Within Boltzmann equation in r2SCAN, YOF (P4̄) (temperature: 300) is found to have a κl,avg at T = 300 K (r²SCAN) of 1.82 W/m·K, a mean fractional phonon linewidth ⟨Γ/ω⟩ at T = 300 K from r²SCAN of 4.8 % and a Wigner coherence term as a fraction of the total lattice thermal conductivity at 300 K (r2SCAN, Boltzmann transport) of 52.22 %.